{"formula": "AcK2LaS4", "sg": "P2/m", "case": "neutral Cu interstitial (Cu_i), 32-atom supercell", "xc": "DFT-r2SCAN", "maximum host-atom displacement Δr_max [angstrom]": 0.297}
{"formula": "YAuCuSi2", "case": "(100) film, about 10 Å thick, with Pd for the outermost Au", "xc": "DFT-PBEsol", "work function [eV]": 4.32}
{"formula": "Ag5Ba3", "case": "(110) film, roughly 9 Å in thickness, outermost Ba sites occupied by Sr", "xc": "DFT-PBEsol", "average DOS within approximately ±0.2 eV of the Fermi level [states/eV per atom]": 0.531}
{"formula": "CuPt2", "sg": "P3m1", "case": "neutral Pt vacancy defect (Vac_Pt) (site 1 of 4), 36-atom supercell", "xc": "MS-B86bl", "average DOS within approximately ±0.4 eV of the Fermi level [states/eV per atom]": 0.838}
{"formula": "Rh3Ni", "sg": "I4/mmm", "case": "neutral Rh vacancy (site 1 of 2), 32-atom cell", "xc": "DFT-r2SCAN", "remark": "doubtful", "net μ_spin per cell [Bohr magnetons]": 15.72}
{"formula": "CsMgNaO2 (001) surface", "sg": "C2/c", "case": "film 9.7 angstroms in thickness", "xc": "DFT-PBEsol", "surface energy γ [J m-2]": 0.67}
{"formula": "AsNi2O6Sc", "sg": "R3", "case": "Cd-on-Sc substitution (Cd_Sc), on 1 of 4 sublattice sites", "xc": "TASK", "remark": "doubtful: the moment doesn't fit the electron count, so bands are partly filled on this k-mesh", "net μ_spin per cell [Bohr magnetons]": 0.890, "largest atomic spin magnetic moment [Bohr magnetons]": 1.651}
{"formula": "YVO4", "sg": "I41/amd", "case": "K substituting for Y, 1 in 6", "xc": "M06", "calculated gap between the highest occupied and lowest unoccupied levels [eV]": 0.000, "net μ_spin per cell [Bohr magnetons]": 2, "largest atomic spin magnetic moment [Bohr magnetons]": 0.278}